crystal & space group & case & functional & remark & result \\
\hline
LiLa$_2$RuO$_6$ & C2/m, #12 & - & DFT-HSE06 & not the ground state; without LO-TO splitting & ω$_{max}$(Γ) 726 1/cm \\
rock-salt BaTe & Fm$\bar{3}$m, #225 & (001) biaxial strain, ε = -1.5% & GLLB-SC & - & computed bandgap energy 3.15 eV \\
ScZr$_2$Al & I$\bar{4}$m2, #119 & - & PET-OMAD-S (machine-learned potential) & - & G$_H$ 44.22 GPa; Hill-averaged Young's modulus 112.5 GPa; elastic tensor component C$_{11}$ 121.3 GPa; elastic tensor component C$_{12}$ 76.19 GPa; elastic tensor component C$_{13}$ 54.30 GPa; elastic tensor component C$_{33}$ 129.5 GPa \\
ZnMoN$_2$ & P6$_3$mc, #186 & - & DFT-HSE06 & - & E$_f$ -0.31 eV/atom \\
Li$_{2}$Al$_{2}$SeTe$_{3}$ & C2 & - & DFT-r2SCAN & - & atomic volume 28.3 Å3/atom \\
ThCdNAs & R$\bar{3}$m, #166 & uniaxial strain ∥ [11$\bar{2}$0]: +1.5%, transverse dimensions constant & DFT-PBEsol & - & energy relative to the unstrained structure 2.337 meV atom⁻¹; tension-positive uniaxial stress 2.433 GPa \\
InBi$_2$O$_4$Br & P4/mmm, #123 & - & DFT-r2SCAN & - & computed direct band gap 2.522 eV \\
Cd3Mg5S6Se2 & P3m1 & - & DFT-PBEsol & - & E$_f$ -1.09 eV/atom \\